Calculated properties

DFT-PBEsol predicts that the point defect Mg_Sc in Al4ScY (space group No. 216) (1 in every 8 substituted) has a density of states within about 0.4 eV of the Fermi level of 0.545 states/eV per atom.
DFT-HSE06 predicts that the point defect Ni_Ir in IrSr2Ge (space group No. 160) (25% Ni-doped) has a density of states within about 0.4 eV of the Fermi level of 0.654 states/eV per atom.
DFT-PBEsol gives La substituting for Mo in VMoO5 (space group P4/n) (1 in 4) a density of states within about 0.4 eV of the Fermi level of 0.171 states/eV per atom, a net spin moment of the cell of 0.000 μB and a largest spin moment on one atom of 0.000 μB.
OFR2 gives the point defect Ti_Hf^{0} (site 3 of 5) in ordered Hf0.625Ti0.375C (space group No. 1) (48-atom simulation cell) a density of states within about 0.4 eV of the Fermi level of 0.154 states/eV per atom.